Simulation summary

Task: estimate the LDA result for InScZnO₄ in No. 160.
Answer: bulk modulus B 169 GPa

Task: estimate the r2SCAN+D3(BJ) result for zinc-blende InSb.
Answer: bulk modulus B 45 GPa
Experimentally, it has a bulk modulus of 46.9 GPa (298 K, from single-crystal elastic constants).

Q: What does PET-OMat-S (machine-learned potential) give for Ga₆AlAs₆Sb in No. 8?
A: The bulk modulus B is 57 GPa.

Q: What does PBE give for CaSb₂O₆ in No. 225 (remark: doubtful)?
A: The bulk modulus B is 159 GPa.

Task: estimate the PET-OMat-S (machine-learned potential) result for MgAl₃B₈ in No. 69.
Answer: bulk modulus B 182 GPa

Task: estimate the r²SCAN result for WNbC2 in P4/mmm.
Answer: bulk modulus B 351 GPa

Task: estimate the PBE result for LiMgAuSn in No. 216.
Answer: bulk modulus B 67 GPa

Task: estimate the MACE-MPA-0 (machine-learned potential) result for TiTaNbNi₉ in No. 99.
Answer: bulk modulus B 192 GPa